Calculated properties

wurtzite CoO(0001) with 5.7 bridging OH per nm² (a model of cobalt's native oxide), reaction BuSH → SBu* + H* (by S-H scission; BuSH = butanethiol), 1.40 nm² cell, gas at 10 Pa | transition-state theory on rev-vdW-DF2//r2SCAN+rVV10 (remark: this method missed its lab check on sticking probabilities; a lower path may exist; an unconfirmed saddle; includes a rearrangement of the surface; this method nearly closes the oxide's gap; with estimated vibrations) | log10[k(250 °C)/s⁻¹] for the adsorbed precursor state reacting: 9.2
asymmetric 19.1° tilt grain boundary about [0001], (2 -3 1 0)/(1 -1 0 0) in hcp Ru | r²SCAN | excess volume per unit interface area: 0.30 Å | d_min(Ru-Ru): 2.35 Å
amorphous In-Ga-Zn oxide (In:Ga:Zn = 5:1:6), O atom (bonded to 1 Ga and 2 Zn; to 1 In, 1 Ga and 1 Zn without the defect; 3.59 Å from the defect) at interstitial H (charge -1; as a hydroxyl; nearest metals In at 2.6 Å, Zn at 2.6 Å, In at 2.7 Å, Zn at 2.7 Å and In at 2.8 Å) | r²SCAN (remark: such values missed their lab check; a learned potential made the glass; the structure isn't a minimum in HSE06; it may ionize in a larger cell; metals trap two of the electrons, and in HSE06 such forms are almost never as stable as charge +1) | nuclear quadrupole coupling constant C_Q of ¹⁷O: 3.90 MHz | asymmetry parameter η of the electric field gradient tensor: 0.66
gaseous FeF2(CO), name: carbonyldifluoroiron | ωB97X-D3(BJ) | E_ZPE: 0.279 eV | lowest harmonic vibrational frequency: 42 1/cm | harmonic wavenumber of the highest-frequency mode: 2288 1/cm
otherwise H-terminated Si(001)-(2×1) with nonrebonded SB steps, reaction SiHCl3(g) → SiCl3* + H* (dissociative adsorption) at two neighbouring atoms of a step's edge (bare Si and bare Si), lateral cell area of 4.73 nm² | HSE06-D3(BJ)//r2SCAN+rVV10 (remark: not checked against measurements) | binding energy before reaction (negative if bound): -0.57 eV | ΔE_rxn from the separated reactants to the product: -2.46 eV
gas-phase reaction Li(dmp) → Li + dmp, dmp: 3-dimethylaminopropyl | ωB97M-V//PBE0-D3(BJ) (remark: not checked against measurements) | bond dissociation enthalpy at 298 K: 247.4 kJ mol⁻¹ | Δ_rG (298 K, 1 bar): 206 kJ mol⁻¹ | Δ_rG (500 K, 1 bar): 178 kJ mol⁻¹ | Δ_rG (700 K, 1 bar): 150 kJ mol⁻¹
In₂O₃ with an amorphous structure, In atom (bonded to 6 O; 3.29 Å from the defect) at interstitial H (charge -1; as a hydroxyl; nearest metals In at 2.6 Å, In at 2.7 Å, In at 3.0 Å, In at 3.2 Å and In at 3.2 Å) | LAK on r2SCAN geometries (remark: such values missed their lab check, which had only other elements; a learned potential made the glass; it may ionize in a larger cell; metals trap two of the electrons, and in HSE06 such forms are almost never as stable as charge +1; includes a lasting rearrangement of the glass) | ¹¹⁵In quadrupolar coupling constant C_Q: 259 MHz
Li-Cu-Sn compound LiCu₂Sn (P6₃/mmc, hexagonal), at the r2SCAN equilibrium geometry | LAK + Boltzmann transport with a constant mean free path (remark: the same calculation in r2SCAN missed its lab check) | ordinary Hall coefficient R_0 at 295 K in a weak field parallel to a (negative for electron-like carriers): 2.07 ×10⁻¹⁰ m³/C | low-field ordinary Hall coefficient R_H at 295 K for B ∥ c: 3.35 ×10⁻¹⁰ m³/C | directionally averaged low-field Hall coefficient R_0 at T = 295 K: 2.49 ×10⁻¹⁰ m³/C
GaAs (F-43m), cleavage through a sheet of interstitial H in the (110) plane, 8.8 H per nm² or 2 per primitive cell of the plane, neutral cell, cut between atomic planes 2.00 Å apart, with Ga and As outermost on both sides | r²SCAN (remark: the guests' form in the crystal is probably only metastable) | normal traction T_n at rigid opening δ = 2.2 Å: 2.74 GPa
w-aluminum nitride, Al antisite on the N site (Al_N), charge 0, spin 1, about C3v symmetry, nucleus: Al with 4 Al at 2.29 to 2.33 Å, part of the defect and with the most spin | DD-PBE0 on HSE06 geometries | ²⁷Al C_Q: -26.8 MHz | site spin magnetisation (Voronoi-cell integration): 0.761 electrons
first transition state in the aqueous cleavage of the Ti-N bond of Ti(OOH)(OH)2-NHTi(OH)3 (a cluster model of titanium nitride in peroxide) by HF, 3 further explicit waters, etchant at 1 mol/L, a path on which the metal first binds the new group; at this point: Ti-F forms and H transfer | ωB97M-V/SMD//B3LYP-D4 | Ti–N(leaving group) Wiberg bond index: 0.54 | intrinsic atomic orbital partial charge on the central titanium atom: 1.48 e | leaving N atom charge (IAO): -0.94 e
LuSi (Cmcm), Lu on Si's site paired with one Si vacancy | RPBE + transition-state theory with r2SCAN vibrations (remark: the same calculation in r2SCAN missed its lab check on diffusion in compounds) | lg D of the migrating defect in the [001] direction (c axis), D in cm² s⁻¹, 300 °C: -19.8
gas-phase dissociation Ru(cod)⁺ → Ru + cod⁺, cod: 1,5-cyclooctadiene | ωB97M-V//ωB97X-D3(BJ) (remark: not checked against measurements; an atom's spin-orbit lowering may be too small) | E_diss at 0 K: 5.35 eV
clean Ge(001)-(2×1), reaction NH3(g) → NH2* + H* (dissociative adsorption) at the two atoms of one dimer (bare Ge and bare Ge), lateral cell area of 2.56 nm² | rev-vdW-DF2//r2SCAN+rVV10 (remark: not checked against measurements) | binding energy before reaction (negative if bound): -0.98 eV | ΔE_rxn from the separated reactants to the product: -0.63 eV
surface reaction Al(N(CH₃)₂)Cl₂(ads) → Al(N(CH₃)₂)Cl(ads) + Cl(ads) on IrAl(110) with Al/Ir termination | rev-vdW-DF2 (remark: this method puts whole depositions too far uphill) | surface reaction energy ΔE, each adsorbate in its own cell: 0.00 eV
gas-phase fragmentation [BClI₂]⁺ (rearranged structure) → [BI₂]⁺ + Cl | ωB97M-V//ωB97X-D3(BJ) (remark: not checked against measurements) | E_diss at 0 K: 2.42 eV
Si2N2O (Cmc21), interstitial H, charge 0, spin 1/2, about Cs symmetry, nucleus: O with 2 Si at 1.62 Å, 2.34 Å from the atom with the most spin | PBEsol on HSE06 geometries (remark: this charge is never the stable one) | isotropic part of the ¹⁷O hyperfine tensor: -22.4 MHz | ¹⁷O axial hyperfine parameter b with A∥ = a + 2b: -5.68 MHz | eQV_zz/h at the ¹⁷O nucleus: -5.07 MHz | site spin magnetisation (Voronoi-cell integration): 0.034 electrons
the reaction SiHCl3* → SiHCl2* + Cl* on Si-terminated MnP-type RhSi(011) (axes b < a < c) | optB88-vdW//rev-vdW-DF2 (remark: the same calculation in rev-vdW-DF2 missed its lab check; the path may rise further; only an estimate, as no saddle converged) | activation energy from the adsorbed reactant: 0.19 eV | transition-state level on the energy profile, with the gas-phase reactant as zero: -0.39 eV
NiAl (nickel monoaluminide) (Pm3̄m, cubic), freestanding 0.72 nm thick membrane with (100) surface orientation, made, 5-atomic-layer slab, Al termination on both surfaces, ordered H overlayer adsorbed on the upper one at a coverage of 6.1 atoms/nm² | r²SCAN | DOS at E_F per conductor atom: 0.311 states/(eV atom)
coherently strained Ta film on bare TiC(100), 3 ML | r2SCAN+rVV10 | electron work function: 4.38 eV | nearest-neighbor distance from the first layer to substrate C: 2.12 Å | net Bader charge per atom of the first layer: 0.32 e | absolute value of the Hirshfeld-projected spin moment per atom, top layer: 0.00 μ_B | top-layer d-band center, ε_d − E_F: 0.77 eV
HfB₂ (hafnium diboride) (P6/mmm, hexagonal), solute Ru atoms, chemical potentials bounded by the elemental phases or spontaneous vacancy formation, competing compounds not considered | optB86b-vdW on r2SCAN geometries (remark: the same calculation in r2SCAN missed its lab check; may not be converged with the cell's size; this route is in doubt) | activation energy for Hf-vacancy-mediated diffusion at equilibrium under Hf-rich conditions, referenced to the most stable site: 9.57 eV | activation energy for Hf-vacancy-mediated diffusion at equilibrium under B-rich conditions, referenced to the most stable site: 6.44 eV
Si₀.₅Ge₀.₅(100)-2×1 surface with one hydrogen atom bonded to each end of every dimer, reaction Ge-H* + aniline → Ge-NHPh* + H2, lateral cell area 1.22 nm², under 10 Pa of gas | transition-state theory on HSE06-D3(BJ)//r2SCAN+rVV10 (remark: r2SCAN+rVV10 missed its lab check on sticking probabilities; from a constrained structure, not a true saddle; one random arrangement of the alloy; with estimated vibrations) | log10 of net reaction events per site per second at 150 °C, disregarding competing reactions: -19.7 | log10 of net reaction events per site per second at 250 °C, disregarding competing reactions: -16.1 | log10 of net reaction events per site per second at 350 °C, disregarding competing reactions: -13.6 | log10 of net reaction events per site per second at 450 °C, disregarding competing reactions: -11.8
W on Ti sites of the (113) twin boundary in the C54 polymorph of TiSi₂, 2.79 nm⁻² solute, setting a < b < c | r²SCAN (remark: the solute's site lies off the boundary plane) | nearest-neighbour W–Si spacing (minimum): 2.47 Å | nearest-neighbour W–Ti spacing (minimum): 3.08 Å | QTAIM (Bader) atomic charge of the W solute: 0.02 e | solute-induced expansion normal to the boundary (relative to the clean boundary): 0.00 Å
elementary step cyclo[C(CHCH)CHCHCHCH]* → cyclo[C(CHC)CHCHCHCH]* + H* on the Mo(110) surface | harmonic transition-state theory on RPBE//rev-vdW-DF2 | log10 of the forward rate coefficient in s⁻¹ at 200 °C: 7.5 | log10 of the forward rate coefficient in s⁻¹ at 300 °C: 8.6 | log10 of the forward rate coefficient in s⁻¹ at 400 °C: 9.3 | log10(k_rev/s⁻¹) at 300 °C, per site at unit coverages: 5.7
amorphous InGaZnO₄ bearing 6.9 OH groups per square nanometer, intact adsorbed hexafluoroacetylacetone (enol), 0.86 nm⁻² coverage | r2SCAN on r2SCAN+rVV10 geometries (remark: one small patch, and a learned potential made the glass; the surface is metastable, as it has a lower form; at best metastable, as a reacted form is lower; a bond of the surface opens) | ΔVL on adsorption with respect to the adsorbate-free substrate: 0.34 eV
gas-phase dissociative electron attachment e⁻ + Ga(iPr)3 → Ga(iPr)2 + iPr⁻ | B2GP-PLYP-D3(BJ)//ωB97X-D3(BJ) (remark: not checked against measurements) | thermochemical threshold at 0 K: 3.10 eV
RhPb (P6/mmm) | LAK (remark: not checked against measurements; the lattice has imaginary phonons at 295 K in one or more functionals) | ballistic conductance per unit area across the (0001) plane: 0.839 ×10¹⁵ S/m² | ballistic conductance per unit area across the (101̄0) plane: 0.243 ×10¹⁵ S/m² | ballistic conductance per unit area across the (112̄0) plane: 0.248 ×10¹⁵ S/m² | ballistic conductance per unit area across the (101̄1) plane: 0.639 ×10¹⁵ S/m² | mean ballistic G/A, averaged over all planes: 0.485 ×10¹⁵ S/m²
gaseous HfCl3Br, name: bromotrichlorohafnium | ωB97M-V without VV10//ωB97X-D3(BJ) (remark: not checked against measurements) | orientationally averaged static electronic polarizability: 15.0 Å^3
the third transition state in the aqueous cleavage of the Si-N bond of Si(NH2)(OH)2-N(SiH3)2 (a cluster model of silicon nitride) by HF2⁻, 3 further explicit waters, etchant at 1 mol/L, associative path; at this point: H transfer | B3LYP-D4/C-PCM | length of the Si–N bond to the leaving group: 1.999 Å | imaginary frequency magnitude: 782 1/cm
regular Al-O bond near the interface of Al2O3 on Ge(001), 0.9 Å into the amorphous Al2O3 from interface 1, the upper (001) face of Ge against Al2O3, total charge 0, reaction: Al-O + H2 → Al-H + H-O | r2SCAN + harmonic transition-state theory (remark: one path at one site in one model; only H's modes are counted, with one too many at the saddle; no tunnelling; not checked against measurements) | k_H/k_D for the forward reaction at 125 °C: 1.1 | k_H/k_D for the forward reaction at 400 °C: 1.3
H(ads) on CoSi(100) with mixed Co–Si termination and 16.2 Si(ads) per nm² already present, lateral cell area: 1.17 nm² | rev-vdW-DF2 (remark: the surface itself rearranges; the layer rearranges into a lower form than its reference; the layer is metastable) | net QTAIM charge on the adsorbate: -0.62 e | work-function difference between the surface with and without the adsorbate: -0.04 eV | highest harmonic wavenumber of the adsorbate: 2074 1/cm
an adlayer of CH3 on Rh(211), 1.07 nm² cell | optB88-vdW//rev-vdW-DF2 | average chemisorption or physisorption energy per adsorbate at 0.9 per nm², negative if bound: -2.35 eV | average chemisorption or physisorption energy per adsorbate at 2.8 per nm², negative if bound: -2.34 eV | average chemisorption or physisorption energy per adsorbate at 5.6 per nm², negative if bound: -2.18 eV | average chemisorption or physisorption energy per adsorbate at 7.5 per nm², negative if bound: -2.11 eV | average chemisorption or physisorption energy per adsorbate at 8.4 per nm², negative if bound: -2.01 eV | average chemisorption or physisorption energy per adsorbate at 9.4 per nm², negative if bound: -1.93 eV